[r2SCAN meta-GGA] Li3Pt6Al in Cmmm: mass density = 14.51 g/cm3, formation energy ΔEcp relative to the most competing phases = 94 meV atom⁻¹, cohesive energy (E_coh) = 4.88 eV/atom, Fermi-level density of states = 0.44 per eV per atom